Computed values

Neutral P on the Pt site (11-fold site) in Pt5CdP (No. 123) (28-atom cell, from the pure elements) was studied in MACE-MPA-0 (machine-learned potential), where its E_form equals 0.94 eV.
A neutral Ni vacancy in ScNi2P2 (No. 139) (25-atom cell, from the pure elements) was studied in SevenNet-l3i5 (machine-learned potential), where its E_form equals 0.77 eV.
A neutral Na vacancy in CsRbNa2S2 (No. 99) (48-atom cell, from the pure elements) was studied in PET-OMat-S (machine-learned potential), where its E_form equals 1.55 eV.
Within PET-OMat-S (machine-learned potential), a neutral Se vacancy (site 6 of 7) in Mo2V2Se7Te (No. 8) (24-atom cell, from the pure elements) (remark: doubtful: it includes the strain energy of another functional's geometry) is found to have an E_form of 1.94 eV.